## rhombohedral MgRh2Bi4(10-11) slab [R-3m], film thickness 7.7 Å
DFT (r2SCAN) results
mean nearest-neighbour distance: 2.784 Å
film thickness (nucleus to nucleus): 6.674 Å
minimum nearest-neighbour distance: 2.735 Å